DFT results

We ran r2SCAN with semicore states on an In atom (bonded to 6 O at 2.10 to 2.33 Å) in a-InGaZnO4 (low density, 5.24 g/cc) (defect-free, melt-quenched sample 2) (remark: such values missed their lab check, which had only other elements; a learned potential made the glass; the sign means little, as η is near 1) and found that its quadrupole coupling C_Q of ¹¹⁵In is -52 MHz.